Calculated properties

Task: estimate the HSE06 ΔSCF on r²SCAN+rVV10 geometries result for an F atom (bonded to Hf; one of 2 alike) of intact adsorbed HfF4 on amorphous Si$_{2}$N$_{2}$O terminated with 1.7 NH$_{2}$, 3.4 OH and 3.4 NH per nm² (surface coverage 0.85 nm⁻²) (remark: its lab check passed, but had no case like this; one small patch, and a learned potential made the glass; the surface is metastable, as it has a lower form).
Answer: F 1s binding energy (referenced to the vacuum level of the adsorbate-free surface, calibrated to one measured line) 689.45 eV

Q: What does r²SCAN ΔSCF on r²SCAN+rVV10 geometries give for an F atom (bonded to Zn of the surface; accepting an H bond from O) of reacted NF3 (split into NO (with O from the slab, on O) and 3 × F (on Zn)) on hydroxyl-terminated wurtzite ZnO(0001) with bridging OH at a surface density of 5.6 nm⁻² (surface coverage 0.92 nm⁻²) (remark: its lab check passed, but had no case like this; the slab has an unscreened polarization field; the slab's own field lowers the top's lines by roughly 0.2 eV against the substrate's; other products may be lower)?
A: The F 1s binding energy (referenced to the vacuum level of the adsorbate-free surface, calibrated to one measured line) is 686.93 eV.

Task: estimate the PBEsol ΔSCF on r²SCAN+rVV10 geometries result for an F atom (in C4F4; bonded to C, and to Hf of the surface) of reacted hexafluorobutadiene (split into C4F4 (on Hf and O) and 2 × F (on Hf)) on clean (001)-oriented monoclinic HfO$_{2}$ surface (surface coverage 0.95 nm⁻²) (remark: its lab check passed, but had no case like this; the surface is metastable, as it has a lower form; other products may be lower).
Answer: F 1s binding energy (referenced to the vacuum level of the adsorbate-free surface, calibrated to one measured line) 691.55 eV

Q: What does HSE06 ΔSCF give for an added F atom (bonded to 1 Ga at 1.92 Å and 1 In at 2.09 Å with an angle of 131°; 2.5 Å into the amorphous InGa3Zn2O8 from the interface) at an O vacancy with added 2 F (charge 0; 2.4 Å into the amorphous InGa3Zn2O8 from the interface) in a stack of amorphous HfO$_{2}$/amorphous InGa$_{3}$Zn$_{2}$O$_{8}$ heterostructure (remark: atoms' shifts narrowly missed their lab check; one small model of the interface)?
A: The F 1s core-electron binding energy (CEBE) relative to E$_{v}$ of amorphous InGa$_{3}$Zn$_{2}$O$_{8}$, after one-point calibration to experiment is 682.59 eV.

Q: What does PBEsol ΔSCF on r²SCAN+rVV10 geometries give for an F atom (in F4Ta; bonded to Ta; one of 2 alike) of reacted TaF5 (split into F4Ta (on Si and Ti) and F (on Ti)) on pristine C54 TiSi$_{2}$(001) (surface coverage 0.64 nm⁻²) (remark: its lab check passed, but had no case like this; the thin slab distorts; the surface is metastable, as it has a lower form; other products may be lower)?
A: The binding energy of the F 1s photoemission line (zero at the Fermi level, calibrated using one measured line) is 684.64 eV.

Q: What does HSE06 ΔSCF on r²SCAN+rVV10 geometries give for an F atom (bonded to 3 Mg of the surface; accepting an H bond from O) of reacted CF2 (split into CHFO (with OH from the slab, with no bond to the surface) and F (on Mg)) on hydroxylated MgO(111), with 13.1 bridging OH per nm² (coverage 1.09 per nm²) (remark: its lab check passed, but had no case like this; other products may be lower)?
A: The F 1s binding energy (referenced to the vacuum level of the adsorbate-free surface, calibrated to one measured line) is 688.54 eV.

Q: What does HSE06 ΔSCF on r²SCAN+rVV10 geometries give for a surface F atom (bonded to C of the adsorbate; 1.7 Å above the adsorbate-free surface's top heavy atom) beside reacted CH2 (turned into CH2F (with F from the slab, on Al)) on fluorinated α-Al2O3(0001), with 15.3 bridging F per nm² (coverage 0.73 per nm²) (remark: its lab check passed, but had no case like this; other products may be lower)?
A: The F 1s binding energy (referenced to the vacuum level of the adsorbate-free surface, calibrated to one measured line) is 691.60 eV.

Q: What does HSE06 ΔSCF give for an added F atom (bonded to 2 Zn at 2.07 to 2.10 Å and 1 In at 2.10 Å; 2.5 Å into the amorphous InGaZn4O7 from the interface) at an O vacancy with added 2 F (charge 0; 1.3 Å into the amorphous InGaZn4O7 from the interface) in a stack of amorphous HfO$_{2}$/amorphous InGaZn$_{4}$O$_{7}$ heterostructure (remark: atoms' shifts narrowly missed their lab check; one small model of the interface)?
A: The F 1s core-electron binding energy (CEBE) relative to E$_{v}$ of amorphous InGaZn$_{4}$O$_{7}$, after one-point calibration to experiment is 682.51 eV.

Task: estimate the r²SCAN ΔSCF on r²SCAN+rVV10 geometries result for an F atom (in F3S; bonded to S; F-S 1.60 Å) of reacted SF6 (split into F3S (on Ge), F (on Ge) and 2 × F (on Si)) on clean p(2×2)-reconstructed Si$_{0.5}$Ge$_{0.5}$(100) surface with asymmetric dimers (surface coverage 0.82 nm⁻²) (remark: its lab check passed, but had no case like this; one random arrangement of the alloy; other products may be lower; less sure, as electrons probably drifted into a level that the hole pulls down).
Answer: F 1s binding energy (referenced to the vacuum level of the adsorbate-free surface, calibrated to one measured line) 691.05 eV

Task: estimate the RPBE ΔSCF on r²SCAN+rVV10 geometries result for an F atom (bonded to 2 Cu of the surface) of adsorbed atomic F on bare Cu(100) (coverage 0.99 per nm²) (remark: its lab check passed, but had no case like this).
Answer: binding energy of the F 1s photoemission line (zero at the Fermi level, calibrated using one measured line) 682.83 eV

Task: estimate the PBEsol ΔSCF on r²SCAN+rVV10 geometries result for an F atom (bonded to Ga of the surface; F-surface Ga 1.74 Å) of reacted NF3 (split into N2 (with N from the slab, on Ga) and 3 × F (on Ga)) on bare GaN (10$\bar{1}$0) substrate (surface coverage 1.01 nm⁻²) (remark: its lab check passed, but had no case like this; other products may be lower).
Answer: F 1s binding energy (referenced to the vacuum level of the adsorbate-free surface, calibrated to one measured line) 689.09 eV

Q: What does HSE06 ΔSCF on r²SCAN+rVV10 geometries give for an F atom (bonded to As of the surface) of reacted XeF2 (split into Xe (with no bond to the surface), F (on Ga) and F (on As)) on bare GaAs (110) substrate (surface coverage 0.74 nm⁻²) (remark: its lab check passed, but had no case like this; other products may be lower)?
A: The F 1s binding energy (referenced to the vacuum level of the adsorbate-free surface, calibrated to one measured line) is 689.29 eV.